Simulation summary

barium lanthanum telluride (BaLa5Te8) (space group I-4) by r2SCAN+rVV10 => G-modulus 26 GPa, modulus of elasticity 67 GPa
strontium copper oxide (SrCuO2) (space group Cmcm) by a learned potential, on slabs that it relaxed and DFT didn't => weighted surface energy ⟨γ⟩ from the Wulff construction (slabs optimised with an ML potential, not with DFT) 0.89 J m⁻², fractional contribution of the dominant facet family to the Wulff surface area, using MLFF-relaxed rather than DFT-relaxed slabs 50 %, Wulff shape flatness (MLIP-relaxed slabs, no DFT relaxation) 1, elongation of the Wulff construction from slabs optimized with a machine learning interatomic potential but not with DFT 1.11, sphericity of the equilibrium crystal shape from slabs relaxed with a machine-learning potential rather than DFT 0.87
NaCaBiWO6 (space group Pna21), (100) surface by r2SCAN => surface energy γ 0.36 J m⁻²
Sr3Cu2In3 intermetallic (space group C2/m) by r2SCAN => G-modulus 18 GPa, modulus of elasticity 46 GPa
zinc indium aluminum selenide (Zn2InAl3Se8) (space group C2) by r2SCAN+rVV10 => G-modulus 26 GPa, modulus of elasticity 65 GPa
scandium gallium oxide (Sc3Ga5O12) (space group Ia-3d) by HSE06 => theoretical E_gap 5.45 eV
NiHf3S6 (space group P21/m) by r2SCAN => atomic volume 20.0 Å³ per atom
copper manganese sulfide (Cu3MnS4) (space group P-43m) by HSE06 => theoretical Eg (direct) 0.82 eV